Sr4Ga6O12S [I-43m]; SCAN+rVV10; formation energy -2.4 eV per atom
MgCd₃O₄ [P-4m2, #115]; HSE06 hybrid DFT; calculated smallest direct gap 1.561 eV